When the reaction [C6H4N3]* + Ru(EtCp)2 → EtCp* + [C6H4N3]Ru(EtCp) (Ru(EtCp)2 = bis(ethylcyclopentadienyl)ruthenium) at a full inhibitor layer of benzotriazole (bound by benzotriazole + OH* → C6H4N3* + H2O; 2.1 per nm²) on amorphous SiO2 with 4.1 OH per nm² (1.45 nm² cell, gas at 10 Pa) is calculated with transition-state theory on ωB97M-V//r2SCAN+rVV10 (remark: not checked against measurements; a higher saddle may lie on the way; from a constrained structure, not a true saddle; one patch of a glass that a learned potential made; the slab has a lower form; with estimated vibrations), the log10 of the net turnover frequency in s⁻¹ at 150 °C, neglecting competing reactions is -46.1, the log10 of the net turnover frequency in s⁻¹ at 250 °C, neglecting competing reactions is -38.0 and the log10 of the net turnover frequency in s⁻¹ at 350 °C, neglecting competing reactions is -32.4.
When the dissociation of Rh(hfac)(CO)2* into Rh(CO)2* and hfac* on Rh(111) (hfac: hexafluoroacetylacetonate) is calculated with optB88-vdW//rev-vdW-DF2 (remark: this method puts whole depositions too far uphill), the reaction energy at infinite separation of the adsorbed species is 0.23 eV.
When the aqueous cleavage of the Hf-O bond of Hf(OH)3-OHf(OH)3 (a cluster model of HfO2) by Cl⁻ (3 further explicit waters, etchant at 1 mol/L, a path on which the metal first binds the new group) is calculated with ωB97M-V/C-PCM//B3LYP-D4 (remark: this method missed its lab check; the change with temperature is unreliable; the metal has fewer neighbors than in many solids, so may react far more easily than its film; the metal may hold too few waters; ωB97M-V's barriers on metals are below measured ones; forms with a further bridge, which can be much lower, were left out), the base-10 logarithm of the per-bond Eyring rate in s⁻¹ at 80 °C and an etchant concentration of 1 mol L⁻¹ is 2.0.
We ran LDA on r2SCAN+rVV10 geometries on a tetragonal BaTiO3(001) film (space group P4mm) between two short-circuited RuO2-terminated SrRuO3(001) electrodes (monodomain ferroelectric of 17 cation planes with BaO terminations, biaxially strained by -3%, cubic-perovskite-type SrRuO3 epitaxially strained to it, atomically sharp interfaces) (remark: the same calculation in r2SCAN+rVV10 missed its lab check; sensitive to the k-mesh; sensitive to spin; carriers spilled into the film in r2SCAN+rVV10, so barriers and fields reflect a pinned band edge, not the interface; includes any change in the interface's bonding) and found that its change in electron Schottky barrier height on polarization reversal (P away from minus toward the electrode) is 1.22 eV.
We ran rev-vdW-DF2//r2SCAN+rVV10 on the reaction Al(CH3)2* + F* + Al(CH3)3(g) → Al(CH3)3* + AlF(CH3)2(g) at a top Al atom (originally bonded to 5 F) on (11-20) surface of α-AlF3 (1.39 nm² supercell) (remark: not checked against measurements; a state may be metastable; includes a rearrangement of the surface) and found that its reaction energy of ligand uptake is 0.44 eV.
We ran binary-encounter-Bethe (BEB) theory on Hartree-Fock orbitals with an ωB97M-V threshold on gaseous HfCl4(SMe2) (name: tetrachloro(dimethyl sulfide)hafnium) (remark: not checked against measurements; Hartree-Fock's electronic state may differ from DFT's) and found that its maximum total ionisation cross section by electron impact is 24.2 Å² and its electron impact energy at maximum σ_ion is 72 eV.
We ran GGA-PBEsol on wurtzite ZnO with 50% Mg on the cation sublattice ((0001) growth plane, 0% biaxial strain, disorder represented by a single quasi-random Zn24Mg24O48 supercell) (remark: not checked against measurements) and found that its piezoelectric coupling coefficient k_t^2 is 14.4 %.
We ran r2SCAN ΔSCF on r2SCAN+rVV10 geometries on an O atom (bonded to 2 Si of the surface) of reacted MeSO3H (split into CH4O2S (with no bond to the surface) and O (on Si)) on Si(100)-(2×1) with every dimer capped by one OH and one H, the OH groups aligned on one side of the row (adsorbed at a surface density of 0.85 × 10¹⁴ per cm²) (remark: its lab check passed, but had no case like this; other products may be lower) and found that its O 1s XPS binding energy referred to the vacuum level of the surface before adsorption and calibrated to a single measured peak is 535.70 eV.
When gaseous YI⁺ (doublet, cation of: yttrium monoiodide) is calculated with ωB97X-D3(BJ), the Y Hirshfeld charge is 1.02 e, the I Hirshfeld charge is -0.02 e, the Hirshfeld spin density on Y is 0.97 and the Hirshfeld spin density on I is 0.03.
We ran rev-vdW-DF2 on surface-bound (CH3)3CN on the (321) facet of molybdenum (supercell area of 1.67 nm²) (remark: not checked against measurements) and found that its adsorbate formation energy, averaged over all adsorbates at 0.6/nm², with respect to CH4(g), NH3(g) and H2(g) is 0.83 eV, its adsorbate formation energy, averaged over all adsorbates at 1.2/nm², with respect to CH4(g), NH3(g) and H2(g) is 0.81 eV, its adsorbate formation energy, averaged over all adsorbates at 1.8/nm², with respect to CH4(g), NH3(g) and H2(g) is 0.83 eV, its adsorbate formation energy, averaged over all adsorbates at 2.4/nm², with respect to CH4(g), NH3(g) and H2(g) is 0.83 eV, its adsorbate formation energy, averaged over all adsorbates at 3.0/nm², with respect to CH4(g), NH3(g) and H2(g) is 0.93 eV and its adsorbate formation energy, averaged over all adsorbates at 3.6/nm², with respect to CH4(g), NH3(g) and H2(g) is 1.02 eV.
When an O vacancy in a stack of monoclinic HfO2(010) between Mo(110) electrodes (4.5 Å from the electrode's outer plane at interface 2, in the monoclinic HfO2, at a site bonded to 3 Hf, 9.4×10¹³ per cm²) is calculated with r²SCAN (remark: one site in one model; not checked against measurements), the ΔE_f at the gate-electrode Fermi level, O2 molecules as reference is 6.27 eV, the energy change on transferring O from this site to an interstitial site within the gate metal (negative if favorable) is 5.50 eV and the interface segregation energy of O from this site, nearer interface (negative if favourable) is 1.35 eV.
When Re replacing Si in zinc blende SiC is calculated with DD-RSH-CAM, the maximum stable charge state is 2 e and the lowest charge state that is stable is 0.00 e.
When one Nb atom on free-standing pristine monolayer 1H-NbS2 is calculated with rev-vdW-DF2 (remark: the same calculation in r2SCAN+rVV10 missed its lab check), the binding strength at the deepest site, measured from the isolated atom (positive if bound) is 7.43 eV, the relative energy of the permeation transition state (reference: isolated atom) is -4.80 eV, the energy relative to bulk Nb at its deepest site is -0.08 eV and the E_f of the penetration transition state (μ_Nb = bulk Nb) is 2.54 eV.
When the gas-phase reaction InEt2(hmds) + NH3 → InEt(NH2)(hmds) + C2H6 (hmds: bis(trimethylsilyl)amido) is calculated with transition-state theory on PBE0-D3(BJ) (remark: not checked against measurements; the barrier from the reactants' complex may be much higher), the common logarithm of the pseudo-unimolecular rate constant in s⁻¹ at 200 °C with the co-reactant at 100 Pa is -6.6, the common logarithm of the pseudo-unimolecular rate constant in s⁻¹ at 300 °C with the co-reactant at 100 Pa is -5.0 and the common logarithm of the pseudo-unimolecular rate constant in s⁻¹ at 400 °C with the co-reactant at 100 Pa is -3.9.
We ran HSE on Zn on Al's site near the interface of amorphous Al2O3 on amorphous InGaZn4O7 (5.2 Å into the amorphous Al2O3 from interface 1, at a site bonded to 4 O, Fermi level at the VBM of amorphous InGaZn4O7, against hcp Zn and fcc Al) (remark: one site in one model; a hybrid's energy for a metal is a doubtful reference; not checked against measurements) and found that its defect formation energy in charge state +1 is 4.60 eV, its defect formation energy in charge state 0 is 5.66 eV and its defect formation energy in charge state -1 is 6.55 eV.
We ran RPBE//r2SCAN+rVV10 on the ligand transfer O* + SOCl2 → O-SOCl* + Cl*, which hands Cl to a top Ga atom (originally bonded to 3 O) on Ga2O3(010) (β phase, bare surface) (1.37 nm² supercell) (remark: not checked against measurements; the surface is metastable, as it has a lower form) and found that its ΔE_ads before reaction (negative if bound) is -0.11 eV, its reaction energy referenced to the separated reactants is -1.46 eV and its energy of reaction at the most stable site found, referenced to the separated reactants is -2.12 eV.
We ran r²SCAN on Ir replacing Al in α-Al2O3 [R-3c] (total spin moment of 1 μB in the -1 charge state and 2 μB in the -2 charge state) (remark: one charge is never the lowest (negative U); the spin is unsure; such values missed their lab check) and found that its reorganization energy in charge state -1, from the optimized geometry of charge state -2 is 1.80 eV, its Huang–Rhys factor in charge state -1, starting from the geometry of charge state -2 is 39, its ħΩ (charge -1, -1/-2 configuration coordinate) is 40 meV, its ħΩ (charge -2, -1/-2 configuration coordinate) is 34 meV and its emission linewidth at 0 K for hole capture by the -2 charge state is 0.67 eV.
We ran GGA-PBEsol on silver at the coincidence-lattice interface of copper (111) with the nitrogen-terminated (111) face of TiN (1 solute per 0.66 nm², 4:3 surface unit cell match, twist angle 30°, TiN strain -2.4% and -2.4%) (remark: not checked against measurements; an idealized interface, with no sites tried inside the TiN) and found that its segregation energy at the most stable site, relative to a substitutional site in bulk Cu (negative = favorable segregation) is -0.05 eV.
When the reaction BuSH → SBu* + H* (by S-H scission; BuSH = butanethiol) on bare W(110) (1.13 nm² cell, gas at 10 Pa) is calculated with transition-state theory on rev-vdW-DF2//r2SCAN+rVV10 (remark: this method missed its lab check on sticking probabilities; an upper limit; no saddle was found), the log10 of the reaction probability per surface collision at 250 °C is 0.0.
We ran rev-vdW-DF2 on the dissociation of adsorbed CH3C(O)CC(CH3)O into adsorbed CH3CCC(CH3)O and O on the Al/Ni-terminated NiAl(110) surface (remark: this method missed its lab check) and found that its forward barrier E_a,fwd, referenced to the adsorbed reactant is 0.65 eV.
When Y2C3 [I-43d] (r2SCAN structure) is calculated with GGA-PBEsol, the average Fermi velocity is 2.10 ×10⁵ m/s.
We ran transition-state theory on PBE0-D3(BJ) with Lindemann falloff on the gas-phase reaction AlH(CH3)2 → Al(CH3) + CH4 (remark: the same calculation in ωB97M-V missed its lab check on main-group rates) and found that its log10 of the rate coefficient in s⁻¹ at 300 °C with N2 as bath gas at 100 Pa is -13.8.
We ran transition-state theory on ωB97M(2)//PBE0-D3(BJ) on the gas-phase reaction Ga(NiPr2)3 → GaH(NiPr2)2 + iPrN=CMe2 (remark: not checked against measurements) and found that its log10 of the first-order rate coefficient at the high-pressure limit, in s⁻¹, at 200 °C is -4.8, its log10 of the first-order rate coefficient at the high-pressure limit, in s⁻¹, at 300 °C is -1.7 and its log10 of the first-order rate coefficient at the high-pressure limit, in s⁻¹, at 400 °C is 0.5.
We ran scalar-relativistic r2SCAN on a homonuclear pair of neutral neon atoms in isolation (lowest-energy electronic state found) and found that its highest occupied molecular orbital energy at a separation of 2.4 Å is -13.50 eV and its highest occupied molecular orbital energy at a separation of 2.6 Å is -13.68 eV.